{"compound": "amorphous HfO2 surface bearing 6.7 OH groups per nm²", "system": "reaction C6H6N* + H2O → aniline + OH* at a full inhibitor layer of aniline (bound by aniline + OH* → C6H6N* + H2O; 4.2 per nm²), cell footprint 1.19 nm², gas pressure set to 10 Pa", "method": "transition-state theory on HSE06-D3(BJ)//r2SCAN+rVV10", "remark": "r2SCAN+rVV10 missed its lab check on layers' densities and losses; a higher saddle may lie on the way; one patch of a glass that a learned potential made; the loss may only thin the layer", "log₁₀ of the net reaction rate per surface site (s⁻¹) at 150 °C, side reactions ignored": 2.2, "log₁₀ of the net reaction rate per surface site (s⁻¹) at 250 °C, side reactions ignored": 1.9, "log₁₀ of the net reaction rate per surface site (s⁻¹) at 350 °C, side reactions ignored": 1.7, "log₁₀ of the net reaction rate per surface site (s⁻¹) at 450 °C, side reactions ignored": 1.6}